Q: What does r²SCAN give for a neutral O vacancy (site 3 of 4) in monazite-type CaSO4 (space group P21/c) (24-atom cell, from the pure elements)?
A: The defect formation enthalpy ΔHf is 2.97 eV.

Q: What does PBEsol give for a neutral native Y interstitial in Y3Pd2 (space group No. 127) (in the palladium-rich limit, using a cell of 30 atoms) (remark: doubtful: a label or description may not fit the structure that was computed)?
A: The defect formation enthalpy ΔHf is 3.48 eV.

Q: What does HSE06 give for a neutral Al-on-Sb antisite defect in Al4PAsSb2 (space group No. 38) (relative to the pure elements, supercell of 48 atoms) (remark: doubtful: it includes the strain energy of another functional's geometry)?
A: The defect formation enthalpy ΔHf is 2.90 eV.

Task: estimate the PBEsol+D3(BJ) result for a neutral La vacancy (site 2 of 3) in La5Si2Te (space group Fmmm) (32-atom cell, from the pure elements) (remark: doubtful: it includes the strain energy of another functional's geometry).
Answer: defect formation enthalpy ΔHf 2.06 eV

Task: estimate the LDA result for a neutral vacancy on the Zn sublattice (8-fold site) in Ca2Zn3Ga4Al (space group No. 115) (relative to the pure elements, supercell of 30 atoms) (remark: doubtful: it includes the strain energy of another functional's geometry).
Answer: defect formation enthalpy ΔHf 1.40 eV

Q: What does r²SCAN give for a neutral vacancy on the Ta sublattice in TaFePt2 (space group No. 123) (relative to the pure elements, supercell of 32 atoms)?
A: The defect formation enthalpy ΔHf is 1.03 eV.

Q: What does rSCAN give for a neutral Ti-on-Si antisite in TiRuSi (space group Pnma) (24-atom cell, from the pure elements) (remark: doubtful: it includes the strain energy of another functional's geometry)?
A: The defect formation enthalpy ΔHf is 2.11 eV.

Q: What does PBEsol give for a neutral native Te interstitial in Cd5STe4 (space group No. 119) (relative to the pure elements, supercell of 30 atoms)?
A: The defect formation enthalpy ΔHf is 1.77 eV.

Task: estimate the r²SCAN result for a neutral Cu vacancy (site 3 of 3) in RuCu3Al6 (space group P3m1) (30-atom cell, from the pure elements).
Answer: defect formation enthalpy ΔHf 1.51 eV

Q: What does SG4 give for a neutral Cu-on-Ru antisite (site 1 of 3) in Ti4TaRu3Cu2 (space group Cm) (30-atom cell, from the pure elements) (remark: doubtful: it includes the strain energy of another functional's geometry)?
A: The defect formation enthalpy ΔHf is 1.01 eV.

Task: estimate the PET-OMat-S (machine-learned potential) result for a neutral Ge-on-W antisite defect (next to 3 Ge and 7 Si) in W3Mo2GeSi9 (space group No. 42) (relative to the pure elements, supercell of 45 atoms).
Answer: defect formation enthalpy ΔHf 4.36 eV

Task: estimate the PET-OMat-S (machine-learned potential) result for a neutral vacancy on the Sn sublattice in PdSnSe3 (space group No. 12) (relative to the pure elements, supercell of 30 atoms) (remark: doubtful: it includes the strain energy of another functional's geometry).
Answer: defect formation enthalpy ΔHf 2.31 eV

Q: What does SCAN+rVV10 give for a neutral interstitial H atom in LaCu5 (space group No. 216) (in the lanthanum-rich limit, using a cell of 24 atoms) (remark: doubtful: it includes the strain energy of another functional's geometry)?
A: The defect formation enthalpy ΔHf is -0.17 eV.

Task: estimate the PET-OMat-S (machine-learned potential) result for a neutral interstitial Li atom in Ga4N3P (space group No. 31) (relative to the pure elements, supercell of 32 atoms).
Answer: defect formation enthalpy ΔHf 0.37 eV

Task: estimate the r²SCAN result for a neutral vacancy on the Ta sublattice in TiTaFeCo (space group No. 216) (relative to the pure elements, supercell of 32 atoms) (remark: doubtful).
Answer: defect formation enthalpy ΔHf 3.15 eV

Task: estimate the r2SCAN+D3(BJ) result for a neutral Hg vacancy in Rb2PdHg2Cl8 (space group C2/m) (26-atom cell, from the pure elements).
Answer: defect formation enthalpy ΔHf 1.82 eV

Task: estimate the r2SCAN+SOC result for a neutral Ti vacancy in Ti2Ru3Ga (space group P4/mmm) (24-atom cell, from the pure elements).
Answer: defect formation enthalpy ΔHf 5.32 eV

Task: estimate the PBEsol result for a neutral Mo vacancy in TiMo2Pt (space group P42/mmc) (32-atom cell, from the pure elements).
Answer: defect formation enthalpy ΔHf 2.40 eV

Task: estimate the HSE06 result for a neutral vacancy on the Cu sublattice (5-fold site) in Ca2Cu3NiAs4 (space group No. 115) (relative to the pure elements, supercell of 30 atoms) (remark: doubtful: it includes the strain energy of another functional's geometry).
Answer: defect formation enthalpy ΔHf 0.35 eV

Q: What does r²SCAN give for a neutral Ag-on-In antisite defect (4-fold site) in Sr2Ag4In3Al (space group No. 115) (relative to the pure elements, supercell of 30 atoms)?
A: The defect formation enthalpy ΔHf is 0.57 eV.

Task: estimate the vdW-DF2 result for a neutral vacancy on the Pb sublattice (site 3 of 4) in Pb7SeTe6 (space group No. 139) (relative to the pure elements, supercell of 28 atoms) (remark: doubtful: it includes the strain energy of another functional's geometry).
Answer: defect formation enthalpy ΔHf 1.84 eV

Q: What does r2SCAN+SOC give for a neutral Bi vacancy (site 2 of 2) in InBi4Se7 (space group P-3m1) (36-atom cell, from the pure elements) (remark: doubtful: it includes the strain energy of another functional's geometry)?
A: The defect formation enthalpy ΔHf is 1.73 eV.

Task: estimate the r2SCAN+D3(BJ)-ATM result for a neutral vacancy on the O sublattice (4-fold site) in BaMg2As2O8 (space group No. 148) (relative to the pure elements, supercell of 52 atoms).
Answer: defect formation enthalpy ΔHf 2.43 eV

Task: estimate the vdW-DF-cx result for a neutral native Hf interstitial in HfZr3O8 (space group No. 21) (relative to the pure elements, supercell of 36 atoms) (remark: doubtful: it includes the strain energy of another functional's geometry).
Answer: defect formation enthalpy ΔHf 3.22 eV